Simulation summary

| crystal | space group | functional | result |
|---|---|---|---|
| KLi$_{2}$MnF$_{6}$ | P$\bar{3}$ | r2SCAN+U | ρ$_{calc}$ 3.21 g/cm³; energy relative to the most stable decomposition products 73 meV atom⁻¹ |
| Rh$_{2}$IrPt | P$\bar{3}$m1 | r²SCAN | ρ$_{calc}$ 17.26 g/cm³; crystal binding energy relative to isolated atoms 5.92 eV per atom; total density of states (TDOS) at E$_{F}$ 1.183 per eV per atom |
| KTh$_{2}$Se$_{6}$ | Immm | r2SCAN+rVV10 | ρ$_{calc}$ 6.34 g/cm³; crystal binding energy relative to isolated atoms 5.01 eV per atom; total density of states (TDOS) at E$_{F}$ 0.08 per eV per atom |
| Re$_{6}$MnFe | Cmcm | PBEsol | ρ$_{calc}$ 18.76 g/cm³; total density of states (TDOS) at E$_{F}$ 0.89 per eV per atom |
| CoPt$_{2}$ | I4/mcm | PBE | ρ$_{calc}$ 17.05 g/cm³; energy relative to the most stable decomposition products 156 meV atom⁻¹; crystal binding energy relative to isolated atoms 5.28 eV per atom; total density of states (TDOS) at E$_{F}$ 1.20 per eV per atom |
| MgHfO$_{3}$ | R3c | r²SCAN | ρ$_{calc}$ 7.33 g/cm³; energy relative to the most stable decomposition products 32 meV atom⁻¹; crystal binding energy relative to isolated atoms 6.76 eV per atom |
| CdSbO$_{2}$F | Pnma | r²SCAN | ρ$_{calc}$ 6.35 g/cm³; energy relative to the most stable decomposition products 152 meV atom⁻¹; crystal binding energy relative to isolated atoms 3.60 eV per atom |
| Sr$_{2}$CaWO$_{6}$ | I4/m | r²SCAN | ρ$_{calc}$ 5.94 g/cm³; energy relative to the most stable decomposition products 17 meV atom⁻¹; crystal binding energy relative to isolated atoms 6.11 eV per atom |